DFT results

Compound; Space group; Theory; Computed band gap with SOC [eV]
TaAg2Au8; Immm, #71; r2SCAN meta-GGA; 0.00
Ba2ScTaSe6; R-3m, #166; r²SCAN+rVV10; 0.00